Task: estimate the GGA-PBE result for neutral oxygen at an interstitial site (O(i)) in rocksalt InN (32-atom simulation cell).
Answer: D(E) averaged from about 0.4 eV below to about 0.4 eV above EF 0.015 states/eV per atom

Task: estimate the r²SCAN result for AuAg3Mg4 [Im-3m].
Answer: D(E) averaged from about 0.4 eV below to about 0.4 eV above EF 0.271 states/eV per atom

Q: What does optB88-vdW give for ordered Hf0.5Zr0.5Mo0.5W1.5 [R3m]?
A: The D(E) averaged from about 0.4 eV below to about 0.4 eV above EF is 0.517 states/eV per atom.

Q: What does PW91 give for chromium incorporated on the vanadium sublattice (Cr(V)) in VWC2 [Pmm2] (12.5% Cr substitution)?
A: The D(E) averaged from about 0.4 eV below to about 0.4 eV above EF is 0.565 states/eV per atom.

Q: What does WC give for Mo3VN4 [P63/mmc]?
A: The D(E) averaged from about 0.4 eV below to about 0.4 eV above EF is 0.483 states/eV per atom.

Q: What does r²SCAN give for In6Ag4Rb [P-6m2]?
A: The D(E) averaged from about 0.4 eV below to about 0.4 eV above EF is 0.305 states/eV per atom.

Q: What does GGA-PBEsol give for Al6AgAuLa2 [Cmm2]?
A: The D(E) averaged from about 0.4 eV below to about 0.4 eV above EF is 0.286 states/eV per atom.

Q: What does GGA-PBE give for Ag3O4 [P21/c] (remark: doubtful)?
A: The D(E) averaged from about 0.4 eV below to about 0.4 eV above EF is 0.418 states/eV per atom.

Q: What does LDA give for FeB-type NiY [Pnma]?
A: The D(E) averaged from about 0.4 eV below to about 0.4 eV above EF is 0.756 states/eV per atom.

Q: What does GGA-PBEsol give for a neutral carbon vacancy (V(C)) in Hf4C3N [Pm-3m] (32-atom simulation cell)?
A: The D(E) averaged from about 0.4 eV below to about 0.4 eV above EF is 0.201 states/eV per atom.

Q: What does rev-vdW-DF2 give for Hf3Ge2 [P4/mbm]?
A: The D(E) averaged from about 0.4 eV below to about 0.4 eV above EF is 0.640 states/eV per atom.

Q: What does PW91 give for a neutral vanadium-on-iron antisite defect in PdFeV2 [P4/mmm] (32-atom simulation cell)?
A: The D(E) averaged from about 0.4 eV below to about 0.4 eV above EF is 1.149 states/eV per atom.